Simulation summary

α-quartz SiO2 in P3221, Sn on Si's site next to interstitial F, charge 0, spin 1/2, about C1 symmetry, nucleus: O with 1 Si at 1.68 Å and 1 Sn at 2.07 Å, with the most spin by DD-PBE0 on HSE06 geometries (remark: HSE06, which gave the structure, may spread the hole too far) -> a_iso(¹⁷O) -62.2 MHz, oxygen-17 anisotropic hyperfine constant b, defined by A∥ = a + 2b -124 MHz, ¹⁷O CQ -11.7 MHz, net spin within the atom's Voronoi cell 0.776 electrons
monoclinic hafnium dioxide in P21/c, S atom occupying an O lattice site (S_O), charge +1, spin 1/2, on the O site with 3 Hf at a mean 2.08 Å, about C1 symmetry, nucleus: O with 4 Hf at 2.16 to 2.28 Å, 2.82 Å from the atom with the most spin by HSE (remark: this charge is never the stable one) -> a_iso(¹⁷O) -18.3 MHz, oxygen-17 anisotropic hyperfine constant b, defined by A∥ = a + 2b -7.82 MHz, ¹⁷O CQ -0.62 MHz, nuclear quadrupole coupling asymmetry η 0.26, net spin within the atom's Voronoi cell 0.051 electrons, net s-electron spin within the atom's projector augmented-wave sphere 0.002 electrons